Computed values

| Formula | System | Theory | Remark | C-Hf separation at the saddle point (bond formed in the reaction) [Å] | Zn-F separation at the saddle point (bond formed in the reaction) [Å] | r(Zn-C) at the TS, bond broken [Å] | r(F-Hf) at the TS, bond broken [Å] | Lower bound on ν‡, the imaginary frequency at the saddle point [cm^-1] |
|---|---|---|---|---|---|---|---|---|
| amorphous HfO2 with 6.7 F per nm² | ligand transfer F* + Zn(CH3)2 → CH3* + ZnF(CH3), which hands CH3 to a top Hf atom (originally bonded to 5 F and 1 O), 1.19 nm² cell | r2SCAN+rVV10 | one patch of a glass that a learned potential made; the surface is metastable, as it has a lower form | 2.28 | 1.86 | 2.69 | 2.16 | 80 |